{"formula": "[Pt(C6H5N3)(OH)4(H2O)] species in an aqueous medium", "case": "octahedral, singlet, ligand bound by 1 ring N, protonated at ring N; ligand, in any protonation state: benzotriazole", "xc": "ωB97M-V/SMD//B3LYP-D4 with no outer waters", "Wiberg bond index (WBI) for Pt–N(ligand ring)": 0.38, "lowest Pt–hydroxide bond order (Wiberg)": 0.46, "WBI_max(Pt–OH)": 0.61, "platinum–water Wiberg bond order (WBO)": 0.27}